Simulation summary

1. orthorhombic ordered Zr$_{0.5}$Ti$_{0.5}$Si(100) surface (space group Pmn2$_{1}$, #31), t$_{film}$ = 7.5 Å: GGA-PBE density of electronic states g(E) within roughly 0.2 eV on either side of the Fermi level 0.601 states/eV per atom
2. trigonal Ge$_{4}$SiC$_{3}$ (space group P3m1, #156): GGA-PBEsol density of electronic states g(E) within roughly 0.2 eV on either side of the Fermi level 0.175 states/eV per atom
3. tetragonal iron(II) selenide (space group P4/nmm, #129), freestanding sheet, 1 monolayer: rev-vdW-DF2 (remark: doubtful) density of electronic states g(E) within roughly 0.2 eV on either side of the Fermi level 0.719 states/eV per atom
4. orthorhombic Ti$_{2}$CN(001) surface (space group Pmmn, #59), t$_{film}$ = 18.1 Å: GGA-PBE density of electronic states g(E) within roughly 0.2 eV on either side of the Fermi level 0.330 states/eV per atom
5. trigonal Hf$_{2}$ZrCN$_{2}$ (space group P-3m1, #164): r²SCAN+rVV10 density of electronic states g(E) within roughly 0.2 eV on either side of the Fermi level 0.263 states/eV per atom
6. monoclinic Ti$_{3}$CrCN$_{3}$(010) surface (space group Cm, #8), t$_{film}$ = 4.5 Å: GGA-PBEsol density of electronic states g(E) within roughly 0.2 eV on either side of the Fermi level 0.538 states/eV per atom, spin polarisation in the vicinity of the Fermi level -1.02 %, maximum local spin moment 1.238 Bohr magnetons
7. oP10-iron tetraboride: r²SCAN density of electronic states g(E) within roughly 0.2 eV on either side of the Fermi level 0.342 states/eV per atom
8. L12 TiZn3 (space group Pm-3m), (111) surface, 8.9 Å film: optB86b-vdW density of electronic states g(E) within roughly 0.2 eV on either side of the Fermi level 0.875 states/eV per atom
9. rhombohedral CoPd (space group R-3m, #166): WC density of electronic states g(E) within roughly 0.2 eV on either side of the Fermi level 1.171 states/eV per atom, average Fermi velocity 3.356 10⁵ m/s, spin polarisation in the vicinity of the Fermi level -75.42 %, maximum local spin moment 1.962 Bohr magnetons; vs lab value: CoPd (phase not stated): ordered moment = 1.97 μB (for Co, neutron diffraction)
10. hexagonal ZrMoN$_{2}$(11-20) surface (space group P-6m2, #187), t$_{film}$ = 4.5 Å: rev-vdW-DF2 density of electronic states g(E) within roughly 0.2 eV on either side of the Fermi level 0.574 states/eV per atom
11. monoclinic TiW (space group P2$_{1}$/m, #11): LDA density of electronic states g(E) within roughly 0.2 eV on either side of the Fermi level 1.243 states/eV per atom, average Fermi velocity 3.233 10⁵ m/s
12. cubic Li$_{2}$AuGa(110) surface (space group F-43m, #216), t$_{film}$ = 10.9 Å: r²SCAN density of electronic states g(E) within roughly 0.2 eV on either side of the Fermi level 0.338 states/eV per atom
13. rhombohedral ordered Hf$_{0.75}$Ti$_{0.25}$C(11-20) surface (space group R-3m, #166), t$_{film}$ = 6.4 Å: GGA-PBE density of electronic states g(E) within roughly 0.2 eV on either side of the Fermi level 0.227 states/eV per atom
14. hcp lead(10-10) surface (space group P6$_{3}$/mmc, #194), t$_{film}$ = 14.9 Å: GGA-PBEsol density of electronic states g(E) within roughly 0.2 eV on either side of the Fermi level 0.476 states/eV per atom
15. CrB-type calcium monosilicide(001) surface, t$_{film}$ = 7.7 Å: GGA-PBEsol density of electronic states g(E) within roughly 0.2 eV on either side of the Fermi level 0.478 states/eV per atom
16. monoclinic TiMoAl$_{4}$(001) surface (space group C2/m, #12), t$_{film}$ = 12.1 Å: r²SCAN density of electronic states g(E) within roughly 0.2 eV on either side of the Fermi level 0.373 states/eV per atom
17. aluminum arsenide, (11-20)-oriented slab, ≈9 Å thick, As → N substitution at the outermost As sites: GGA-PBEsol density of electronic states g(E) within roughly 0.2 eV on either side of the Fermi level 0.506 states/eV per atom
18. monoclinic TiGeSi(001) surface (space group C2/c, #15), t$_{film}$ = 10.8 Å: GGA-PBEsol density of electronic states g(E) within roughly 0.2 eV on either side of the Fermi level 0.657 states/eV per atom
19. orthorhombic PtPd$_{5}$Si$_{3}$(010) surface (space group Amm2, #38), t$_{film}$ = 5.6 Å: GGA-PBEsol density of electronic states g(E) within roughly 0.2 eV on either side of the Fermi level 0.305 states/eV per atom
20. orthorhombic NaHg(001) surface (space group Cmcm, #63), t$_{film}$ = 10.7 Å: rev-vdW-DF2 density of electronic states g(E) within roughly 0.2 eV on either side of the Fermi level 0.378 states/eV per atom
21. alpha-iron(III) oxide (space group R-3c, #167): LDA density of electronic states g(E) within roughly 0.2 eV on either side of the Fermi level 1.321 states/eV per atom, spin polarisation in the vicinity of the Fermi level -29.67 %, maximum local spin moment 3.060 Bohr magnetons; vs lab value: ordered moment = 5 μB (α, corundum, for Fe, approximate, neutron diffraction)
22. 4H-silver(0001) surface, t$_{film}$ = 16.4 Å: SCC-DFTB (tight binding) density of electronic states g(E) within roughly 0.2 eV on either side of the Fermi level 0.341 states/eV per atom
23. FeB-type YPt(010) surface (space group Pnma, #62), t$_{film}$ = 6.7 Å: GGA-PBE density of electronic states g(E) within roughly 0.2 eV on either side of the Fermi level 0.554 states/eV per atom
24. PtCoO2 (space group R-3m), (11-20) surface, 4.2 Å film: PBE+U density of electronic states g(E) within roughly 0.2 eV on either side of the Fermi level 0.522 states/eV per atom
25. monoclinic W$_{2}$Mo$_{5}$(001) surface (space group C2/m, #12), t$_{film}$ = 10.3 Å: r²SCAN density of electronic states g(E) within roughly 0.2 eV on either side of the Fermi level 0.796 states/eV per atom
26. YBr (space group P-3m1): LDA density of electronic states g(E) within roughly 0.2 eV on either side of the Fermi level 1.379 states/eV per atom, average Fermi velocity 2.031 10⁵ m/s
27. NiAs-type PtBi (space group P63/mmc), (10-10) surface, 11.3 Å film: GGA-PBEsol density of electronic states g(E) within roughly 0.2 eV on either side of the Fermi level 0.478 states/eV per atom
28. MnP-type iridium monosilicide(100) surface, t$_{film}$ = 16.7 Å: r²SCAN+SOC density of electronic states g(E) within roughly 0.2 eV on either side of the Fermi level 0.526 states/eV per atom
29. tetragonal ordered Pb$_{2}$Si$_{0.5}$Ge$_{0.5}$(101) surface (space group P4/mmm, #123), t$_{film}$ = 8.3 Å: PW91 density of electronic states g(E) within roughly 0.2 eV on either side of the Fermi level 0.597 states/eV per atom
30. L12 hafnium trialuminide(111) surface, t$_{film}$ = 7.0 Å: GGA-PBE density of electronic states g(E) within roughly 0.2 eV on either side of the Fermi level 0.465 states/eV per atom
31. tetragonal Pd$_{4}$Se(001) surface (space group P-42$_{1}$c, #114), t$_{film}$ = 11.3 Å: r²SCAN density of electronic states g(E) within roughly 0.2 eV on either side of the Fermi level 0.580 states/eV per atom
32. cubic VPtSi(110) surface (space group F-43m, #216), t$_{film}$ = 4.1 Å: LDA (remark: doubtful) density of electronic states g(E) within roughly 0.2 eV on either side of the Fermi level 0.548 states/eV per atom, spin polarisation in the vicinity of the Fermi level 27.80 %